First-principles data

| Compound | Symmetry | Method | Result |
|---|---|---|---|
| Y2Au4Ga3Ge | P-4m2 | r2SCAN meta-GGA | real dielectric function ε_1(633 nm) -7.5; imaginary part of the relative permittivity at 633 nm 16 |
| SrMg2AuGe | I4mm | r2SCAN meta-GGA | absorptive part ε_2 of the interband dielectric function averaged from 800 to 2500 nm 12 |
| HfTiMn4 | R3m | r2SCAN meta-GGA | volume per atom 14.9 Å^3/atom |
| TiTa2S4 | C2/m | r2SCAN meta-GGA | second-order elastic constant C11 179 GPa; second-order elastic constant C12 58.6 GPa; second-order elastic constant C13 61.4 GPa; second-order elastic constant C22 193 GPa; second-order elastic constant C23 89.2 GPa; second-order elastic constant C33 211 GPa |